{"compound": "CsCl-type RuSi", "space_group": "Pm-3m", "method": "DFT-PBEsol", "remark": "doubtful", "D(E) averaged from about 0.4 eV below to about 0.4 eV above EF [states/eV per atom]": 0.147}
{"compound": "TiMgSnTe4", "system": "neutral tin-on-magnesium antisite defect in a sheet, 28 atoms per supercell", "method": "WC", "D(E) averaged from about 0.4 eV below to about 0.4 eV above EF [states/eV per atom]": 0.544, "spin polarization near the Fermi level [%]": 39.26, "cell spin magnetic moment [μB]": 1.956, "maximum atom-resolved spin moment [μB]": 0.529}
{"compound": "Si4CGe3", "space_group": "Amm2", "system": "arsenic-on-germanium substitution (site 2 of 2), 1 in every 12 substituted", "method": "AM05", "D(E) averaged from about 0.4 eV below to about 0.4 eV above EF [states/eV per atom]": 0.130}
{"compound": "W2Ta3C5", "space_group": "Immm", "method": "DFT-PBEsol", "D(E) averaged from about 0.4 eV below to about 0.4 eV above EF [states/eV per atom]": 0.386}
{"compound": "ordered Hf0.6Zr0.4N", "space_group": "C2/m", "method": "DFT-PBEsol", "D(E) averaged from about 0.4 eV below to about 0.4 eV above EF [states/eV per atom]": 0.315}
{"compound": "NbSi3C4", "space_group": "R3m", "system": "neutral niobium-on-silicon antisite defect (site 1 of 3), 32 atoms per supercell", "method": "DFT-PBEsol", "remark": "doubtful: the average over energy may be far from the value at the Fermi level itself, and can even change the other way", "D(E) averaged from about 0.4 eV below to about 0.4 eV above EF [states/eV per atom]": 0.324}
{"compound": "TaVNb4N6", "space_group": "P-62m", "method": "DFT-PBEsol", "D(E) averaged from about 0.4 eV below to about 0.4 eV above EF [states/eV per atom]": 0.134, "ΔH_mix relative to TaNb2N3 (P-62m) and VNb2N3 (P-62m) [meV atom⁻¹]": -1.003}
{"compound": "GaCr3", "space_group": "Pm-3n", "method": "PW91", "D(E) averaged from about 0.4 eV below to about 0.4 eV above EF [states/eV per atom]": 0.652}
{"compound": "Cd2SnSe3", "space_group": "P-3m1", "method": "DFT-PBEsol", "remark": "doubtful", "D(E) averaged from about 0.4 eV below to about 0.4 eV above EF [states/eV per atom]": 0.097}
{"compound": "TaBaS3", "space_group": "P63/mmc", "method": "DFT-PBE", "remark": "doubtful", "D(E) averaged from about 0.4 eV below to about 0.4 eV above EF [states/eV per atom]": 0.259}
{"compound": "Co2AlSi2", "space_group": "P-3m1", "system": "Ga substituting for Al, 1 in 6", "method": "DFT-PBE", "D(E) averaged from about 0.4 eV below to about 0.4 eV above EF [states/eV per atom]": 0.333}
{"compound": "PtTe", "space_group": "R-3m", "method": "DFT-PBE", "D(E) averaged from about 0.4 eV below to about 0.4 eV above EF [states/eV per atom]": 0.466}
{"compound": "Zn2SrBaGe2", "space_group": "P-6m2", "system": "neutral germanium interstitial, 24 atoms per supercell", "method": "optB88-vdW", "D(E) averaged from about 0.4 eV below to about 0.4 eV above EF [states/eV per atom]": 0.367}
{"compound": "B2 FeCo", "method": "PW91", "remark": "doubtful", "D(E) averaged from about 0.4 eV below to about 0.4 eV above EF [states/eV per atom]": 0.693, "spin polarization near the Fermi level [%]": -54.83}
{"compound": "SnGe4C", "space_group": "P3m1", "system": "neutral Ge vacancy (next to 4 Ge), 24-atom cell", "method": "optB86b-vdW", "D(E) averaged from about 0.4 eV below to about 0.4 eV above EF [states/eV per atom]": 0.320}
{"compound": "IrO2", "space_group": "P42/mnm", "method": "RPBE", "D(E) averaged from about 0.4 eV below to about 0.4 eV above EF [states/eV per atom]": 0.471}